formula	symmetry	case	theory	remark	result
Mg₆CdZnO₈	P4/mmm	Zn-on-Mg antisite defect (Zn_Mg), site 1b at 0 0 0.5, in the growth that favours it most	r2SCAN with HSE06 band edges	-	E_f(q = 0, EF = E_VBM) 0.21 eV
GaTa₄Se₈	F-43m	neutral missing Ta atom (v_Ta), Ta-rich	DFT-r2SCAN	Another defect let the crystal relax to a form that is 6 meV per atom lower, so the crystal may be unstable, though in a metal so small a gain may come from the sampling of k-points	defect formation energy without geometry optimisation 1.92 eV